Calculated properties

FeCo3B4 (Pm); r2SCAN; density of states within about 0.4 eV of the Fermi energy 0.447 states/eV per atom; near-EF spin polarization -24.51 %; largest local magnetic moment (spin contribution) 1.669 μB
Sr2IrZn(11-20) surface (R3m), film thickness 15.1 Å; r2SCAN; surface energy γ 0.7 J m-2
TaNb2Mo3 (Pmma); r2SCAN; a 4.625 angstrom; b-axis length 4.482 angstrom; unit-cell parameter c 9.653 angstrom; ρ_calc 10.87 g cm⁻³; average distance from each atom to its closest neighbor 2.757 angstrom; closest atom–atom distance 2.753 angstrom
Mn4Co3Ni (P4/mmm); r2SCAN; density of states within about 0.4 eV of the Fermi energy 0.617 states/eV per atom; near-EF spin polarization 68.28 %; largest local magnetic moment (spin contribution) 3.470 μB
La3Fe2Cu2Si4 (Immm), point defect V_Fe[0], supercell size: 33 atoms, reference: pure elements; r²SCAN+rVV10 (remark: doubtful: it includes the strain energy of another functional's geometry); energy of formation 0.9 eV
Sc3Si5 (P1), point defect V_Si[0] (6-fold site), Si-rich case, periodic cell with 32 atoms; PBEsol; energy of formation 1.4 eV
PdNb2S6 (C2/m), point defect P_S (site 1 of 3), 1 in every 18 substituted; LDA (remark: doubtful: it includes the strain energy of another functional's geometry); substitution energy 1.7 eV
GeTe (R-3m), isolated sheet, thickness of 3 layers; LDA; theoretical band gap Eg 0.0 eV; vs experiment: bulk GeTe (amorphous): optical gap 0.7 eV (298 K, Tauc gap)
B2 RhGa (Pm-3m), neutral Rh-on-Ga antisite, 32-atom cell, Rh-rich; OFR2 (remark: doubtful: it includes the strain energy of another functional's geometry); energy of formation 0.2 eV
ordered TaW0.5Mo0.5N2 (P3m1), point defect Ta_Mo[0], 32-atom simulation cell; PBEsol; density of states within about 0.4 eV of the Fermi energy 0.279 states/eV per atom
Mn2Ni4Zn3(100) surface (C2/m), film thickness 11.2 Å; LDA; density of states within about 0.2 eV of the Fermi energy 0.547 states/eV per atom; near-EF spin polarization -2.58 %; largest local magnetic moment (spin contribution) 3.821 μB
Hf2GaN (R-3m); PBEsol; lowest zone-center optical phonon frequency (negative if imaginary) 103.6 cm-1